1. substitutional Si atom in the top layer of Cu(110): rev-vdW-DF2 Δz of Si from the topmost clean-surface atoms (positive outward) -0.02 angstrom, off-center displacement of Si 0.02 angstrom, r(Si–nearest Cu) 2.46 angstrom, q_Bader(Si) 0.11 e, largest atomic displacement in the host lattice 0.07 angstrom
2. Si in place of one Mo atom 1.2 Å below the Si-terminated hexagonal MoSi2(10-11) surface, Si relaxes off the site: rev-vdW-DF2 Δz of Si from the topmost clean-surface atoms (positive outward) -0.51 angstrom, off-center displacement of Si 1.09 angstrom, d_Si–Si (Si atom to closest Si) 2.42 angstrom, r(Si–nearest Mo) 2.75 angstrom, q_Bader(Si) 0.00 e, largest atomic displacement in the host lattice 0.71 angstrom
3. Si incorporated interstitially just under the mixed Al–Sc termination of Al3Sc(111), 1.1 Si atoms/nm², most stable site 2.15 to 4.3 Å deep: rev-vdW-DF2 (remark: a host atom moved far off its site; metastable, as a structure with a displaced host atom lies over 1 eV lower) Δz of Si from the topmost clean-surface atoms (positive outward) -4.24 angstrom, r(Si–nearest Al) 2.34 angstrom, r(Si–nearest Sc) 2.80 angstrom, q_Bader(Si) -2.46 e
4. subsurface interstitial Si under the Ta(110) surface, 1.6 Si atoms/nm², most stable site 2.15 to 4.3 Å deep: rev-vdW-DF2 (remark: metastable, as a structure with a displaced host atom lies over 1 eV lower) Δz of Si from the topmost clean-surface atoms (positive outward) -3.34 angstrom, r(Si–nearest Ta) 2.33 angstrom, q_Bader(Si) -0.99 e